- Co(0001) at a terrace loading of 4.8 F/nm², etch step *CoF + *F → CoF2(g) (the Co is an adatom, and takes F from the terrace), 0.84 nm² cell: r2SCAN+rVV10 (remark: not checked against measurements; the initial surface has a lower form; the open-shell product is less sure) ΔE_rxn including desorption of the products 2.52 eV
- Si40O40N18C10H14 model of amorphous SiOCN with 11 at.% hydrogen, reaction Si-O + H2 → Si-H + H-O of one molecule with one Si-O bond, at one 1.63 Å bond picked as typical, with the attacked Si bonded to 2 O, 1 N and 1 C, and the leaving O to 2 Si at an angle of 126° to the bond: PBE0-D3(BJ) on r2SCAN+rVV10 geometries (remark: the same calculation in r2SCAN+rVV10 missed its lab check on reaction energies; the glass is a bond-switching model; the attacked bond doesn't fully break) E(product) − E(empty glass) − E(free molecule) 1.98 eV
- TaN(10-11) surface reaction TaI3* → TaI2* + I* (ε phase, N-terminated slab): rev-vdW-DF2 (remark: this method puts whole depositions too far uphill) reaction energy with each species adsorbed separately -0.19 eV
- elementary step N2H4* + * → NH2NH* + H* on Ir(211): rev-vdW-DF2 (remark: not checked against measurements) reaction energy with each species adsorbed separately -0.53 eV